Calculated properties

| Formula | Case | Method | Remark | Result |
|---|---|---|---|---|
| hydrogen interstitial (H_i) in low-density amorphous InGaZnO4, density 4.75 g/cc | 168-atom supercell, sample 1 | HISS | a learned potential made the glass; not checked against measurements | level depth E_C − ε(+1/-1) with each charge at its own most stable site (charge -1 limited to the hydride form) -0.21 eV; defect level +1/-1 below E_C (positive = below the CBM), with each charge state at its minimum-energy site -0.03 eV |
| interstitial H in amorphous In-Ga oxide (In:Ga = 3:1) | 180-atom sample no. 1 | HISS | a learned potential made the glass; not checked against measurements | level depth E_C − ε(+1/-1) with each charge at its own most stable site (charge -1 limited to the hydride form) -0.71 eV; defect level +1/-1 below E_C (positive = below the CBM), with each charge state at its minimum-energy site -0.24 eV |
| substitutional nitrogen impurity (N_O) in amorphous In-Ga-Zn-O of composition In:Ga:Zn = 4:2:3 | In–O bond distances of 2.05, 2.10 and 2.11 Å at this oxygen site before the defect is introduced | HSE | a learned potential made the glass; not checked against measurements, and a related check on crystals missed; the RPA puts such levels lower in energy; one site in one model | trap depth E_c − E_t (+1/-1) 0.63 eV |
| interstitial hydrogen in amorphous indium gallium zinc oxide (In:Ga:Zn = 2:1:3) | 162-atom supercell, sample 7 | r²SCAN | a learned potential made the glass; not checked against measurements; the RPA puts such levels lower in energy | level depth E_C − ε(+1/-1) with each charge at its own most stable site (charge -1 limited to the hydride form) -0.99 eV; defect level +1/-1 below E_C (positive = below the CBM), with each charge state at its minimum-energy site -0.43 eV |